## LaPd5 in No. 191, point defect V_{Pd}⁰
r2SCAN with the RPA's correction results
formation energy of a neutral Pd vacancy including the random phase approximation correction: 1.22 eV

## Pd2AuHg in No. 225, point defect V_{Pd}⁰
r2SCAN with the RPA's correction results
formation energy of a neutral Pd vacancy including the random phase approximation correction: 1.05 eV